Calculated properties

Within r²SCAN, Sr2BeO3 in C2/c is found to have a calculated VBM–CBM gap of 4.3 eV.

Ni9ZnO10 in P-1, triclinic was studied in HSE06, on the structure from r2SCAN+U, of the electrons alone, at long wavelengths, where its birefringence equals 0.005 and its n equals 2.240.

bismuth orthoarsenate in I41/a, tetragonal was studied in r²SCAN, where its formation energy equals -1.4 eV per atom. Experimentally, BiAsO4 (phase not stated) has a formation enthalpy of -795.21 kJ/mol (298.15 K).

Within r2SCAN0, BaSi2O5 in C2/c is found to have an ε_inf of 2.49, a lowest optical phonon frequency ω_opt(Γ) of 39 cm⁻¹ and a highest Γ-point phonon frequency including LO–TO splitting of 1219 cm⁻¹.

Within AMSET without the carriers' screening of phonons (r2SCAN's bands fitted to HSE06's, with spin-orbit coupling), MgGa2Te4 in I-4 is found to have a hole mobility at 600 K (AMSET) of 23 cm² V⁻¹ s⁻¹, a maximum p-type power factor at 600 K from AMSET of 13.9 μW/(cm K²), an AMSET-predicted Seebeck coefficient α at nh = 10¹⁹ cm⁻³ and T = 600 K of 406 μV/K, a ZT_max (p-type, T = 600 K, κph assumed) of 0.58, a hole mobility μh at 600 K along the second-highest-mobility axis (AMSET) of 22 cm² V⁻¹ s⁻¹ and a Fröhlich scattering rate for holes in the pristine material at 600 K of 96.8 per ps.

tetragonal yttrium disilicide was studied in r2SCAN, for the best-conducting or the mean polarisation, where its lowest plasmon resonance energy (max-conductivity or avg. polarization) equals 15.85 eV.

Tm3Sb5O12 in I-43m, cubic was studied in DD-r2SCANH (remark: 4f levels left out), where its calculated VBM–CBM gap equals 5.0 eV.

wurtzite-derived Zn2PN3 was studied in r²SCAN, where its lattice contribution to the thermal conductivity along a at 300 K (Boltzmann transport, r2SCAN functional) equals 29.78 W m-1 K-1, its lattice thermal conductivity along the b axis at 300 K (BTE, r2SCAN) equals 26.99 W m-1 K-1, its lattice thermal conductivity along the c axis at 300 K (BTE, r2SCAN) equals 33.85 W m-1 K-1, its phonon mean free path at which the normalized cumulative κL reaches 0.5 (BTE with r2SCAN, T = 300 K) equals 345.4 nm, its average lattice thermal conductivity κL at 300 K without isotope scattering (Boltzmann transport equation, r2SCAN) equals 31.63 W m-1 K-1 and its four-phonon contribution to the total scattering rate of heat-carrying phonons at 300 K (BTE, r2SCAN) equals 4.9 %.

dichromium carbide in Pnnm, orthorhombic was studied in r²SCAN, where its formation energy equals 0.0 eV per atom.

Within r2SCAN+rVV10, La2SnO2 in I4/mmm is found to have a lowest principal plasma energy of 0.66 eV, a middle principal plasma frequency normalised by the highest of 1, a solar absorptance of a flat surface of 51 %, a visible light transmission (VLT) at 10 nm film thickness of 90 %, a LSPR quality factor −ε′/ε″ (λ = 633 nm) of 0.00 and a power reflection coefficient at 633 nm of 40 %.

Within r2SCAN+rVV10, a (100)-oriented surface of ReSr2LiO6 in I4/m, tetragonal is found to have a γ_surf of 0.9 J/m^2.

Ni3Fe2(HPO3)4(SeO3)2·2H2O in P-1, triclinic was studied in r2SCAN+U, where its mean atomic volume equals 11 Å3/atom.

Within r²SCAN, CuKTe2 in P4/nmm, tetragonal is found to have a formation energy of -0.6 eV per atom.

CuRh5Mg6 in Immm, orthorhombic was studied in r2SCAN with the coupling to phonons, where its Sommerfeld coefficient γ (r2SCAN, SOC-corrected where applicable) equals 13.76 mJ/(mol K²).

Within r²SCAN, ThCr2Si2-type Pd2BaAs2 is found to have a formation energy of -0.8 eV per atom.

BiGa2Sc5 in I4/mcm, tetragonal was studied in r2SCAN, from the optical spectrum, where its Drude plasma frequency equals 1.98 eV.

Ga2Mg3Se6 in C2, monoclinic was studied in HSE06, where its calculated VBM–CBM gap equals 2.5 eV.

A (100)-oriented surface of zinc diazide in C2, monoclinic was studied in r²SCAN, where its γ_surf equals 0.4 J/m^2.

A (10-1)-oriented surface of Sr3GeBr2 in C2/m, monoclinic was studied in r²SCAN, where its γ_surf equals 0.4 J/m^2.

Within HSE06, palladous sulfate in C2/c, monoclinic is found to have a calculated VBM–CBM gap of 3.1 eV.

Within r²SCAN, Cd2GeSiP4 in I-4 is found to have a mean atomic volume of 22 Å3/atom.

SrTl2Se2 in R-3m, rhombohedral was studied in r²SCAN, where its net spin moment equals 0.0 μ_B/atom.

In2Sr2S5 in P-3m1, trigonal was studied in rev-vdW-DF2, where its formation energy equals -1.3 eV per atom.

Within r²SCAN, Co4GdB in P6/mmm, hexagonal is found to have a shear modulus of 74 GPa and a Young's modulus of elasticity of 192 GPa.

V2TaO6 in P1, triclinic was studied in HSE06 (remark: without scattering by spins), where its a-axis lattice thermal conductivity at 300 K (BTE, HSE06) equals 10.91 W m-1 K-1, its bb component of the lattice thermal conductivity tensor at 300 K (BTE with HSE06 force constants) equals 9.15 W m-1 K-1, its phonon thermal conductivity along c at 300 K from Boltzmann transport calculations with the HSE06 hybrid functional equals 11.02 W m-1 K-1, its mean phonon thermal conductivity κph at 300 K for isotopically pure material (Boltzmann transport, HSE06) equals 10.21 W m-1 K-1 and its lattice thermal conductivity along the most conductive direction at 300 K from the Boltzmann transport equation with HSE06 equals 11.37 W m-1 K-1.

CuRh3 in R-3m, rhombohedral was studied in r²SCAN, where its net spin moment equals 0.0 μ_B/atom.

Within phonons at Γ and the response to a field (r2SCAN+rVV10), sulvanite copper niobium selenide (temperature: 600, bands: hse06, carriers: holes, doping: 19) is found to have a relative permittivity εr (static, AMSET input) of 7.5 and an effective POP energy of 33 meV.

BiSnGa in I4mm, tetragonal was studied in r²SCAN, where its net spin moment equals 0.0 μ_B/atom.

GaInAsP in R3m, rhombohedral was studied in HSE06, where its formation energy equals -0.3 eV per atom.

Within HSE06, on the structure from r2SCAN+U, Gd2ZrO5 in P21/c is found to have an ε_inf of 4.10.

A (100)-oriented surface of Fe4NbHf in F-43m, cubic was studied in r²SCAN, where its vacuum work function equals 4.1 eV.

Within r2SCAN, from the Fermi surface, Zn3Nb3N in Fd-3m, cubic is found to have a mean plasma energy ħω_p of 2.16 eV.